- InGaZnO$_{4}$ in a low-density amorphous state at 4.75 g/cm³, Zn atom (bonded to 4 O; 3.24 Å from the defect) at an O vacancy holding two H (charge 0; as two H on metals; the missing O was bonded to 2 In, 1 Ga and 1 Zn; nearest metals In at 2.0 Å, Ga at 2.3 Å, In at 2.5 Å, Zn at 2.5 Å and Zn at 3.4 Å): LAK on r2SCAN geometries (remark: such values missed their lab check; a learned potential made the glass) ⁶⁷Zn quadrupole coupling C_Q (eQV_zz/h) -18.9 MHz